Simulation summary

crystal & space group & system & theory & average outward breathing displacement of the defect's nearest neighbours [Å] & maximum atomic displacement in the host lattice [Å] \\
\hline
cubic TaMnFeSn & #216 & Fe$_\text{Sn}^{0}$, 32-atom simulation cell & r2SCAN & -0.157 & 0.186 \\
tetragonal Y$_{2}$MnPt$_{3}$Ga$_{4}$ & #115 & Ga$_\text{Pt}^{0}$ (5-fold site), 30-atom simulation cell & PBEsol & 0.001 & 0.047 \\
Sc3SiSe2 & C2/c & neutral Sc vacancy (site 1 of 2), 36-atom cell & r2SCAN & 0.016 & 0.053 \\
tetragonal La$_{2}$Pt$_{3}$AgGe$_{4}$ & #115 & V$_\text{Pt}^{0}$ (4-fold site), 30-atom simulation cell & r2SCAN & 0.137 & 0.154 \\
tetragonal Au$_{2}$Cu$_{2}$SnSb & #107 & V$_\text{Au}^{0}$ (next to 1 Au, 4 Cu, 4 Sb and 1 Sn), 30-atom simulation cell & r2SCAN & -0.096 & 0.208 \\
Zr2Pd4ZnAl & P-3m1 & neutral Zr-on-Al antisite, 72-atom cell & r2SCAN & 0.056 & 0.088 \\
monoclinic MgZn$_{7}$SSe$_{7}$ & #8 & Mg$_\text{Zn}^{0}$ (site 5 of 5), 32-atom simulation cell & PBEsol & 0.091 & 0.106 \\
monoclinic La$_{4}$Br$_{5}$Cl & #12 & V$_\text{Br}^{0}$ (site 2 of 3), 30-atom simulation cell & r2SCAN & -0.041 & 0.135 \\
triclinic MgSc$_{2}$VO$_{6}$ & #1 & v$_\text{O}^{0}$ (site 1 of 6), 30-atom simulation cell & HSE06 & 0.198 & 0.308 \\
NbPt6Ga & P4/mmm & neutral Pt vacancy (next to 4 Ga and 8 Pt), 32-atom cell & r2SCAN & -0.057 & 0.115 \\
trigonal Zr$_{3}$Ir$_{2}$RhAl$_{3}$ & #157 & Al$_\text{Zr}^{0}$, 27-atom simulation cell & r2SCAN & -0.079 & 0.318 \\
cubic V$_{7}$Ni & #229 & v$_\text{V}^{0}$ (next to 2 Ni and 6 V), 32-atom simulation cell & r2SCAN & -0.058 & 0.079 \\